[DFT-HSE06] In2AsSb (C2/m), (010) surface, 10.1 Å film (remark: doubtful: it includes the strain energy of another functional's geometry): surface energy = 0.33 J/m2
[DFT-PBEsol] Cs2CeI6 (Fm-3m), (111) surface, 13.6 Å film: surface energy = 0.05 J/m2
[r2SCAN+SOC] Hf3P (Cmcm, orthorhombic), (010)-oriented surface, 15.4 Å thick (remark: doubtful: it includes the strain energy of another functional's geometry): surface energy = 2.06 J/m2
[MACE-MPA-0 (machine-learned potential)] Ta7Fe6 (R-3m, rhombohedral), (10-11)-oriented surface, 8.4 Å thick: surface energy = 2.74 J/m2
[r2SCAN+D3(BJ)] LaPt3Sb (I4mm, tetragonal), (100)-oriented surface, 10.4 Å thick: surface energy = 1.41 J/m2
[PET-OMat-S (machine-learned potential)] La3Fe2B2N3 (I4/mmm), (100) surface, 5.5 Å film: surface energy = 1.49 J/m2
[HSEsol] CrFe3Sb4 (P-3m1, trigonal), (10-10)-oriented surface, 3.4 Å thick (remark: doubtful: it includes the strain energy of another functional's geometry): surface energy = 0.62 J/m2
[rSCAN] CuAsO4 (I41md, tetragonal), (110)-oriented surface, 9.0 Å thick (remark: doubtful: it includes the strain energy of another functional's geometry): surface energy = 0.51 J/m2
[DFT-r2SCAN] Sc4RuZnGa2 (R-3m, rhombohedral), (10-10)-oriented surface, 6.7 Å thick: surface energy = 1.64 J/m2
[DFT (LDA)] In2AlAs3 (P-3m1, trigonal), (10-10)-oriented surface, 6.8 Å thick (remark: doubtful: it includes the strain energy of another functional's geometry): surface energy = 0.68 J/m2
[DFT-PBEsol] Ta2CoSi2 (C2/m, monoclinic), (100)-oriented surface, 12.6 Å thick: surface energy = 2.81 J/m2
[DFT-r2SCAN] Pd2Ni2AgIn5 (P3m1), (11-20) surface, 6.6 Å film: surface energy = 1.01 J/m2
[DFT-r2SCAN] Zr6IrCu5 (Cmmm), (010) surface, 13.6 Å film (remark: doubtful: the cells may differ in a second way, such as a distortion that only some of them made, so their differences needn't come from the stated change): surface energy = 1.71 J/m2
[PET-OMAD-S (machine-learned potential)] bcc vanadium metal, (111)-oriented surface, 3.4 Å thick: surface energy = 2.75 J/m2 [lab value: V (bcc, Im-3m): mean surface energy 2.5 J/m²]
[AM05] Ti6Ga2As (P-62m, hexagonal), (10-10)-oriented surface, 18.1 Å thick (remark: doubtful: it includes the strain energy of another functional's geometry): surface energy = 2.40 J/m2
[MACE-MPA-0 (machine-learned potential)] LaIrSn (P-62m), (10-10) surface, 6.4 Å film: surface energy = 1.02 J/m2
[PBEsol+D3(BJ)] Cd3Hg2SeTe4 (Imm2), (100) surface, 9.1 Å film (remark: doubtful: it includes the strain energy of another functional's geometry): surface energy = 0.49 J/m2
[PBEsol+D3(BJ)] Be3ZnCd2Se3Te3 (P31m, trigonal), (10-10)-oriented surface, 12.2 Å thick (remark: doubtful: it includes the strain energy of another functional's geometry): surface energy = 0.69 J/m2
[SevenNet-l3i5 (machine-learned potential)] Co4Pd (R-3m, rhombohedral), (10-11)-oriented surface, 6.6 Å thick: surface energy = 2.15 J/m2
[DFT-r2SCAN] HfPtNiIn (F-43m, cubic), (110)-oriented surface, 4.5 Å thick: surface energy = 1.43 J/m2
[r2SCAN+rVV10] NaCrSe2 (R3m), (11-20) surface, 3.7 Å film (remark: doubtful: it includes the strain energy of another functional's geometry): surface energy = 0.65 J/m2
[MACE-MPA-0 (machine-learned potential)] PbCd2Se3 (C2/c, monoclinic), (010)-oriented surface, 12.3 Å thick: surface energy = 0.18 J/m2
[DFT-HSE06] MnNi5 (Cmmm, orthorhombic), (100)-oriented surface, 3.5 Å thick (remark: doubtful: it includes the strain energy of another functional's geometry): surface energy = 1.64 J/m2
[SevenNet-l3i5+D3(BJ) (machine-learned potential)] Sr2CaO3 (P-3m1, trigonal), (10-10)-oriented surface, 6.1 Å thick: surface energy = 1.70 J/m2